DFT results

- Lu8Ge3RuO20 [P1]: r2SCAN density 7.90 g/cm³, energy above competing phases 86 meV/atom, cohesive energy 6.42 eV/atom
- BiRhLi2 [F-43m], (110) slab: PET-MAD, on structures that it relaxed and DFT didn't (remark: on (110), with the saddle 1.01 eV below the gas) barrier to splitting gaseous H2O by a learned potential, which relaxed the structures 0.00 eV
- Ti2AuAg3Tl4Te8 [P222]: r²SCAN+rVV10 shear modulus 6 GPa, Young's modulus 16 GPa
- Hf2CuBTe2 [P3m1]: r2SCAN net moment 0.00 μB per atom
- CoMn15Ca8P16 [P1]: HSE06 calculated band gap 1.28 eV
- Ag2CsI3 [Pnma]: r²SCAN+rVV10 bulk modulus 14 GPa
- AcSn3 [I4/mmm], (001) surface: r2SCAN work function 4.32 eV
- Ga4Au2PtBa [P4/mmm]: PBEsol net moment 0.00 μB per atom